W [Pm-3n], B migration by the interstitial mechanism, at the highest saddle for diffusion in three dimensions, B next to 5 W
functional: r2SCAN
vibrational energy ħω of B in the fixed host (lower of two modes across the path): 68 meV
vibrational energy ħω of B in the fixed host (higher of two modes across the path): 120 meV